Compound, Case, Method, Remark, Result
"methyl-terminated amorphous SiO2 with residual OH (2.8 Si-CH3 and 1.4 OH per nm²), a model of SiOCH", "reaction O-H* + Ru(EtCp)2 → O-Ru(EtCp)* + EtCpH (Ru(EtCp)2 = bis(ethylcyclopentadienyl)ruthenium) at a full inhibitor layer of (dimethylamino)dimethyl(octyl)silane (bound by SiMe2(nOct)(NMe2) + H* → SiC10H23* + C2H7N; 0.7 per nm²), lateral cell area 1.45 nm², under 10 Pa of gas", transition-state theory on r2SCAN+rVV10, not checked against measurements; one patch of a glass that a learned potential made; the slab may have a lower form; with estimated vibrations, "log10(r_net / s⁻¹) per site at 150 °C, competing reactions neglected -26.1; log10(r_net / s⁻¹) per site at 250 °C, competing reactions neglected -20.4; log10(r_net / s⁻¹) per site at 350 °C, competing reactions neglected -16.5"
β-Si3N4(0001) with 6.0 OH and 6.0 NH per nm², "reaction O-H* + Hf(NMe2)4 → O-Hf(NMe2)3* + HNMe2 (Hf(NMe2)4 = tetrakis(dimethylamido)hafnium) at a full inhibitor layer of bis(dimethylamino)dimethylsilane (bound by SiMe2(NMe2)2 + H* → SiC4H12N* + C2H7N; 2.0 per nm²), less one molecule per cell,, 1.50 nm² cell, gas at 10 Pa", transition-state theory on HSE06-D3(BJ)//r2SCAN+rVV10, not checked against measurements; an unconfirmed saddle; the separated products may be too high; the slab has a lower form; with estimated vibrations, "log10(r_net / s⁻¹) per site at 150 °C, competing reactions neglected 4.1; log10(r_net / s⁻¹) per site at 250 °C, competing reactions neglected 4.1; log10(r_net / s⁻¹) per site at 350 °C, competing reactions neglected 4.0"
clean ruthenium (0001) surface, "reaction [C6H6N]* + AlMe3 → Me* + [C6H6N]AlMe2* (AlMe3 = trimethylaluminium) at a full inhibitor layer of aniline (bound by aniline → C6H6N* + ½ H2; 1.9 per nm²), lateral cell area 1.57 nm², under 10 Pa of gas", transition-state theory on r2SCAN+rVV10, "not checked against measurements; a higher saddle may lie on the way; from a constrained structure, not a true saddle; the product can fall back, so it assumes a further step that takes 1 s; with estimated vibrations", "log10(r_net / s⁻¹) per site at 150 °C, competing reactions neglected -2.6; log10(r_net / s⁻¹) per site at 250 °C, competing reactions neglected -2.1; log10(r_net / s⁻¹) per site at 350 °C, competing reactions neglected -3.0"
a-Al2O3 with a surface OH coverage of 7.2 per nm², "reaction [CH3S]* + Mo(CO)6 → [CH3S]Mo(CO)5* + CO at a full inhibitor layer of methanethiol (bound by MeSH + OH* → CH3S* + H2O; 4.5 per nm²), less one molecule per cell,, lateral cell area 1.11 nm², under 10 Pa of gas", transition-state theory on ωB97M-V//r2SCAN+rVV10, not checked against measurements; an unconfirmed saddle; one patch of a glass that a learned potential made; the slab has a lower form; with estimated vibrations, "log10(r_net / s⁻¹) per site at 150 °C, competing reactions neglected -4.7; log10(r_net / s⁻¹) per site at 250 °C, competing reactions neglected -3.8; log10(r_net / s⁻¹) per site at 350 °C, competing reactions neglected -3.3"
clean tungsten (110) surface, "reaction hexyne → C6H9* + H* (by C-H scission; hexyne = 3-hexyne), lateral cell area 1.13 nm², under 10 Pa of gas", transition-state theory on optB88-vdW//r2SCAN+rVV10, r2SCAN+rVV10 missed its lab check on sticking probabilities; assumes that the H is carried off, "log10(r_net / s⁻¹) per site at 150 °C, competing reactions neglected 4.5; log10(r_net / s⁻¹) per site at 250 °C, competing reactions neglected 4.4; log10(r_net / s⁻¹) per site at 350 °C, competing reactions neglected 4.4; log10(r_net / s⁻¹) per site at 450 °C, competing reactions neglected 4.3"